Computed values

PBEsol gives Ba2HgSe2F2 (P-4m2) a directionally averaged hole effective mass (harmonic mean) of 0.622 m0, a VRH shear modulus G of 24.00 GPa, a modulus of elasticity (Hill average) of 62.01 GPa, a stiffness matrix element C11 of 92.79 GPa and a stiffness matrix element C12 of 26.87 GPa.

PBEsol gives La₆UO₁₂ (R-3) a directionally averaged hole effective mass (harmonic mean) of 3.915 m0.

r2SCAN predicts that BaBi2HfO6 (R3) (remark: doubtful) has a directionally averaged hole effective mass (harmonic mean) of 2.087 m0.

r²SCAN+D3(BJ) gives C₁₀H₁₀Br₄N₂Pt (C2/m) (shear strain of +3% between the [001] and [010] directions) (remark: doubtful) a directionally averaged hole effective mass (harmonic mean) of 3.222 m0.

PBEsol gives rhombohedral double perovskite Ba₂BiSbO₆ a directionally averaged hole effective mass (harmonic mean) of 0.853 m0.

PBEsol gives MgPb₃S₄ (C2/m) a directionally averaged hole effective mass (harmonic mean) of 0.217 m0.

rVV10 predicts that C₆H₄BCl₃N₂Se (C2/m) (at 1.5 gigapascals) (remark: doubtful) has a directionally averaged hole effective mass (harmonic mean) of 2.042 m0.

r²SCAN+D4 predicts that Fr2AsOF5 (I4mm) (-0.8% uniaxial strain along [110]) (remark: doubtful) has a directionally averaged hole effective mass (harmonic mean) of 2.629 m0.